First-principles data

LDA predicts that fluorite-type cobalt disilicide (remark: without LO-TO splitting) has a maximum zone-center phonon frequency (no LO-TO splitting) of 348 cm^-1. HSEsol gives AlNiGe (space group F4̄3m) (ε_[110] = +1.6%, uniaxial) (remark: without LO-TO splitting) a maximum zone-center phonon frequency (no LO-TO splitting) of 303 cm^-1. optB88-vdW predicts that Pd₂W (space group Immm) ((001) plane strained biaxially by +3%) (remark: without LO-TO splitting) has a maximum zone-center phonon frequency (no LO-TO splitting) of 219 cm^-1. r²SCAN gives CoNi3Pd2 (space group P2/m) (remark: without LO-TO splitting) a maximum zone-center phonon frequency (no LO-TO splitting) of 271 cm^-1. AM05 predicts that ordered LiPbP₀.₅Sb₀.₅ (space group R3m) (remark: without LO-TO splitting) has a maximum zone-center phonon frequency (no LO-TO splitting) of 265 cm^-1. r²SCAN gives AlAuI₄ (space group I4̄) (remark: without LO-TO splitting) a maximum zone-center phonon frequency (no LO-TO splitting) of 324 cm^-1. PBEsol gives MoW₂TaP₄ (space group Amm2) (remark: without LO-TO splitting) a maximum zone-center phonon frequency (no LO-TO splitting) of 447 cm^-1. PET-MAD-S 1.6 (machine-learned potential) gives Be4Zn4S5Se3 (space group P3m1) (remark: without LO-TO splitting) a maximum zone-center phonon frequency (no LO-TO splitting) of 638 cm^-1. PBEsol predicts that ordered In₀.₆Ga₀.₄P₀.₈As₀.₂ (space group Imm2) ((001) plane strained biaxially by -0.5%) (remark: without LO-TO splitting) has a maximum zone-center phonon frequency (no LO-TO splitting) of 347 cm^-1. PBEsol predicts that TiCdCu₂S₄ (space group I4̄2m) (remark: without LO-TO splitting) has a maximum zone-center phonon frequency (no LO-TO splitting) of 413 cm^-1. rVV10 gives Bi₄P₂S₃ (space group P3̄m1) (remark: without LO-TO splitting) a maximum zone-center phonon frequency (no LO-TO splitting) of 255 cm^-1. PBEsol gives Sr2CdH6 (space group Fm-3m) (remark: without LO-TO splitting) a maximum zone-center phonon frequency (no LO-TO splitting) of 1250 cm^-1. PET-OMat-S (machine-learned potential) gives L1₂-ordered AgPt₃ (remark: without LO-TO splitting) a maximum zone-center phonon frequency (no LO-TO splitting) of 186 cm^-1. r²SCAN predicts that Li₄KNBr₂ (space group R3̄m) (remark: without LO-TO splitting) has a maximum zone-center phonon frequency (no LO-TO splitting) of 687 cm^-1. PET-OMAD-S (machine-learned potential) gives WHf (space group Fd3̄m) (remark: without LO-TO splitting) a maximum zone-center phonon frequency (no LO-TO splitting) of 172 cm^-1. PBEsol gives V₄Ba₅O₁₅ (space group P3̄m1) (lattice parameters set to Ba₅Nb₄O₁₅ values) (remark: without LO-TO splitting) a maximum zone-center phonon frequency (no LO-TO splitting) of 852 cm^-1. r²SCAN gives Sc3Al2GaN6 (space group P3m1) (remark: without LO-TO splitting) a maximum zone-center phonon frequency (no LO-TO splitting) of 797 cm^-1. r²SCAN predicts that Heusler AlCu₂Ti ((001) plane strained biaxially by +0.8%) (remark: without LO-TO splitting) has a maximum zone-center phonon frequency (no LO-TO splitting) of 304 cm^-1. HSE06 predicts that Mg₂K₂Si₂O₇ (space group P3̄1m) (4.5 GPa) (remark: without LO-TO splitting) has a maximum zone-center phonon frequency (no LO-TO splitting) of 971 cm^-1. MACE-MPA-0 (machine-learned potential) gives Zn₄SnTe₅ (space group P3m1) (remark: without LO-TO splitting) a maximum zone-center phonon frequency (no LO-TO splitting) of 178 cm^-1. PET-OMAD-S (machine-learned potential) gives Zr₆Si₂Al (space group P6̄2m) (remark: without LO-TO splitting) a maximum zone-center phonon frequency (no LO-TO splitting) of 392 cm^-1. PET-OMat-S (machine-learned potential) predicts that Hg₄CdMgTe₆ (space group P3m1) ((0001) plane strained biaxially by +1%) (remark: without LO-TO splitting) has a maximum zone-center phonon frequency (no LO-TO splitting) of 243 cm^-1. EAM (force field) gives Pt₃Ni (space group Pmmm) (remark: without LO-TO splitting) a maximum zone-center phonon frequency (no LO-TO splitting) of 214 cm^-1. PBEsol predicts that HfRhPt (space group Imm2) (remark: without LO-TO splitting) has a maximum zone-center phonon frequency (no LO-TO splitting) of 172 cm^-1. PET-OMAD-S (machine-learned potential) predicts that ordered Sc₄ZrZn₀.₅Hg₀.₅ (space group I4/mmm) (+2% uniaxial deformation along [110], cell otherwise fixed) (remark: without LO-TO splitting) has a maximum zone-center phonon frequency (no LO-TO splitting) of 205 cm^-1. PET-OMat-S (machine-learned potential) gives ordered In₀.₈Al₀.₂Sb (space group I4̄) (remark: without LO-TO splitting) a maximum zone-center phonon frequency (no LO-TO splitting) of 275 cm^-1. PBEsol gives brookite TiO2 (space group Pbca) (+2.25% shear strain between [100] and [001]) (remark: without LO-TO splitting) a maximum zone-center phonon frequency (no LO-TO splitting) of 844 cm^-1. Experimentally, unstrained TiO2 (rutile, P42/mnm) has a highest zone-centre phonon of 826 cm⁻¹ (Raman-active B2g mode). BLYP gives Y₂BaO₂ (space group I4/mmm) (remark: without LO-TO splitting) a maximum zone-center phonon frequency (no LO-TO splitting) of 463 cm^-1. MACE-MPA-0 (machine-learned potential) predicts that η-Sn₄Au (space group Ccce) (remark: without LO-TO splitting) has a maximum zone-center phonon frequency (no LO-TO splitting) of 122 cm^-1. SevenNet-0 (machine-learned potential) predicts that Zn₂Cu₄Y (space group I4/mmm) ((001) plane strained biaxially by +0.75%) (remark: without LO-TO splitting) has a maximum zone-center phonon frequency (no LO-TO splitting) of 248 cm^-1. MACE-MPA-0 (machine-learned potential) predicts that Ag₃Ru₅ (space group Amm2) (remark: without LO-TO splitting) has a maximum zone-center phonon frequency (no LO-TO splitting) of 203 cm^-1. PET-OMAD-S (machine-learned potential) gives TlLi₃ (space group Fm3̄m) ((111) plane strained biaxially by +1%) (remark: without LO-TO splitting) a maximum zone-center phonon frequency (no LO-TO splitting) of 345 cm^-1.